According to MACE-MPA-0 (machine-learned potential), trigonal Cu2InGaO4 in No. 164 (+2.4% uniaxial strain along [1-100]) has a wavenumber of the lowest-lying optical phonon at the Brillouin zone centre (negative if imaginary) of 38.15 cm^-1.

At the PBE+rVV10L level, trigonal Cd5BeS3Se3 in No. 156 shows a computed band gap of 0.65 eV.

According to DFT (PBE), orthorhombic Al4P3As in No. 38 (remark: without LO-TO splitting) has a highest phonon wavenumber at q = 0 (without LO–TO splitting) of 421 cm^-1.

According to DFT (r2SCAN), cubic ScP in No. 225 (on the lattice of ScAs) has a computed band gap of 0.00 eV. When unstrained ScP (Fm-3m) is measured, the band gap is 1.1 eV.

At the DFT (PBE) level, orthorhombic YHfCoNi in No. 26 shows a heat of formation of -0.31 eV/atom.

At the B3PW91 level, orthorhombic GaAlAs2 in No. 26 shows a computed minimum direct band gap of 2.171 eV.

At the PBE+D2 level, tetragonal Fe2OSe in No. 123 (remark: not the ground state) shows a density of states within about 0.2 eV of the Fermi energy of 0.982 states/eV per atom, a mean Fermi velocity ⟨vF⟩ of 2.942 10⁵ m/s, a degree of spin polarisation around EF of -44.43 % and a max. atomic spin moment ms of 2.711 Bohr magnetons.

According to DFT (PBEsol), hexagonal LiBaBi in No. 189 has a directionally averaged hole effective mass (harmonic mean) of 0.145 m₀.